First-principles data

| Crystal | System | Theory | Remark | Result |
|---|---|---|---|---|
| metal-to-metal interface of fcc Cu(111) with an interfacial S dose of 7.5 × 10¹⁴ at/cm² | bottom layer first, close-packed rows kept parallel, leads in twinned orientation | DFT (PBEsol) | the same calculation in r2SCAN missed its lab check; an idealized interface; the parted faces rebuild; a lower structure may exist | W_sep at the weakest cut 1.36 J m-2 |
| bcc Mo(110) / 7.5 Cl atoms per nm² / CsCl-type NiAl(110) junction | from bottom to top, interface supercell of 9:6 surface cells, strain no more than 2.5%, close-packed rows 16° off those of the crystal before | RPBE | the same calculation in r2SCAN missed its lab check; an idealized interface; a small or negative work is unsure | W_sep at the weakest cut -0.10 J m-2 |
| the (30-31) twin boundary in WC-type TaN | - | r2SCAN meta-GGA | not checked against measurements; the cut leaves faces that lie above the crystal's plain ones | interfacial work of separation 3.97 J m-2 |
| Σ5 (001) twist grain boundary in diamond-cubic Si | - | r2SCAN meta-GGA | not checked against measurements | interfacial work of separation 2.68 J m-2 |
| θ-CuAl₂(110)/F (11.5 nm⁻²)/θ-CuAl₂(110) junction with Al termination below and Al₂ termination above | bottom-to-top order, close-packed directions parallel | r2SCAN meta-GGA | this method missed its lab check; an idealized interface; the parted faces rebuild; a lower structure may exist | W_sep at the weakest cut 0.72 J m-2 |
| metal-to-metal interface of fcc Rh(111) with an interfacial Si dose of 3.6 × 10¹⁴ at/cm² | stack given from the bottom upwards, close-packed rows parallel, two leads in alignment | DFT (PBEsol) | the same calculation in r2SCAN missed its lab check; an idealized interface; a lower structure may exist | W_sep at the weakest cut 4.55 J m-2 |
| Σ19 (331)[11̄0] STGB of CsCl-type RuAl | - | RPBE | not checked against measurements | interfacial work of separation 3.03 J m-2 |
| twin boundary on the (311) plane of β-Sn | - | DFT (PBEsol) | not checked against measurements; the work of separation may be too high; the cut leaves faces that lie above the crystal's plain ones; may depend on the cell's size; the boundary is a wide layer | interfacial work of separation 1.01 J m-2 |